CaBi2S4 (space group I422, no. 97) by MS2 -> m_e* 0.32 mₑ
VIr4Ge3 (space group I4/mmm) by SCAN -> mean atomic volume 13.9 Å3/atom
Sr2InBi5 (space group I4/mmm, no. 139) by vdW-DF2 -> calculated bandgap energy 0.00 eV
SrZnSi2O6 (space group R-3, no. 148) by HSE06 -> calculated minimum direct energy gap 5.737 eV